SmNi4Sn (Cmmm), (010) surface plane
functional: RPBE
ΔE_C (RPBE): 1.43 eV
ΔE_O (RPBE): -1.04 eV
DFT-RPBE ΔΔE_ads(C − O): 2.47 eV